DFT results

[PBEsol] Ga3AlAs2Sb2 in P3m1, -3% biaxial strain in the (11-20) plane (remark: without LO-TO splitting): highest phonon wavenumber at q = 0 (without LO–TO splitting) = 363 1/cm
[PBEsol] Ga6NP4As in #156 (remark: without LO-TO splitting): highest phonon wavenumber at q = 0 (without LO–TO splitting) = 567 1/cm
[PBEsol] Sr3Ba3As4P2 in #189 (remark: without LO-TO splitting): highest phonon wavenumber at q = 0 (without LO–TO splitting) = 366 1/cm
[r2SCAN] Sc2SbAsO6 in R3m, +1.6% biaxial strain in the (10-10) plane (remark: without LO-TO splitting): highest phonon wavenumber at q = 0 (without LO–TO splitting) = 752 1/cm
[SevenNet-0 (machine-learned potential)] ScGaN2 in #12 (remark: without LO-TO splitting): highest phonon wavenumber at q = 0 (without LO–TO splitting) = 724 1/cm
[r2SCAN] SnAg2MgSe4 in #111 (remark: without LO-TO splitting): highest phonon wavenumber at q = 0 (without LO–TO splitting) = 286 1/cm
[PBEsol+D3] ICl3 in #2, at 4 GPa (remark: without LO-TO splitting): highest phonon wavenumber at q = 0 (without LO–TO splitting) = 345 1/cm
[HSE06] Cu4ScMg in #216 (remark: without LO-TO splitting): highest phonon wavenumber at q = 0 (without LO–TO splitting) = 283 1/cm